Simulation summary

compound, theory, remark, result
I41/a ZrGeO4(001) on Pa-3 SrN2O6(100), r2SCAN+rVV10 with HSE06 band edges, -, valence offset (film less substrate) 0.39 eV; conduction offset (film less substrate) 0.43 eV
tetragonal InPS4 (100) on top of cubic ZrO2 (111), r2SCAN+rVV10 with HSE06 band edges, -, valence offset (film less substrate) 1.42 eV; conduction offset (film less substrate) -0.11 eV
cubic CdSe (100) on top of cubic CoO (100), r2SCAN+rVV10 with HSE06 band edges, -, valence offset (film less substrate) -0.16 eV; conduction offset (film less substrate) -2.38 eV
rhombohedral SrCN2 (01-12) grown on tetragonal BaO2 (001), r2SCAN+rVV10, -, work of separation 0.71 J/m²; shortest distance across 2.45 Å; interface dipole -0.04 eV
Eu/4H-SiC (0001) interface, r2SCAN with HSE06 band edges, this method failed its lab check, electron barrier 0.86 eV; hole barrier 2.27 eV
InP/In0.4375Al0.5625As0.625P0.375 heterojunction (substrate: InP(001)), HSE06 + SOC, -, electron barrier from the first layer into the second 0.460 eV; hole barrier from the first layer into the second -0.079 eV; calculated first layer's gap 1.384 eV; calculated second layer's gap 1.765 eV
α-FeSi2/In2AsP (001) interface, r2SCAN meta-GGA, -, interface energy 1.63 J/m²
Ti (0001)/Sr-terminated orthorhombic perovskite-structured SrHfO3 (101) interface, r2SCAN+rVV10, -, spacing 2.40 Å